Simulation summary

Calculations on an O atom (bonded to H and C, and to Zn of the surface; donating an H bond to O) of intact adsorbed iPrOH on hydroxylated wz-ZnO(0001) (5.6 μ-OH nm⁻²) (coverage 0.92 per nm²) with r2SCAN ΔSCF on r2SCAN+rVV10 geometries (remark: the slab has an unscreened polarization field; at best metastable, as a reacted form is lower; a bond of the surface opens) yield a final-state (screening) part of the O 1s shift (relative to the substrate's own line) of 1.21 eV.